zinc silicon nitride (space group R3m), Ga_Si, site fraction 1/7 by PET-MAD-S 1.6 (machine-learned potential) -> substitutional energy 1.25 eV
L11 PtPd (space group R-3m), Pb substituting for Pt, 1 in 16 by DFT-PBE -> substitutional energy -0.19 eV
Al₄AgCo (space group R3̄m), Pd_Co, site fraction 1/4 by DFT (r2SCAN) -> substitutional energy -1.22 eV
La2Sb (space group I4/mmm), As substituting for Sb, 1 in 10 by MACE-MPA-0 (machine-learned potential) -> substitutional energy -0.13 eV